DFT results

Within r²SCAN with half a core hole, an O atom (neighbours Zn at 2.00 Å (which has 4 O), In at 2.18 Å (6 O), In at 2.22 Å (6 O), In at 2.25 Å (5 O)) in amorphous In-Ga-Zn oxide (In:Ga:Zn = 5:1:3) (defect-free, quenched sample 5, 1 eV broadening, energy scale calibrated to ZnO's measured peak) (remark: such values missed their lab check; a learned potential made the glass) is found to have an O K-edge absorption threshold (taken at a cross-section of 0.25 Mb) of 531.08 eV, an intensity-weighted mean energy of the O K-edge absorption (528–548 eV) of 538.49 eV, a photon energy of the 1st of 2 absorption maxima at the oxygen K edge of 532.7 eV and an O K-edge absorption peak energy (2nd of 2 peaks) of 538.5 eV. Within LAK with a full core hole on r²SCAN geometries, an O atom (neighbours Ga at 1.83 Å (which has 4 O), Ga at 1.90 Å (4 O), In at 2.26 Å (6 O)) in amorphous In-Ga-Zn oxide (In:Ga:Zn = 1:3:2) (defect-free, quenched sample 7, 1 eV broadening, energy scale calibrated to ZnO's measured peak) (remark: such values missed their lab check; a learned potential made the glass) is found to have an O K-edge absorption threshold (taken at a cross-section of 0.25 Mb) of 532.28 eV, an intensity-weighted mean energy of the O K-edge absorption (528–548 eV) of 538.40 eV, a photon energy of the 1st of 2 absorption maxima at the oxygen K edge of 534.2 eV and an O K-edge absorption peak energy (2nd of 2 peaks) of 539.1 eV.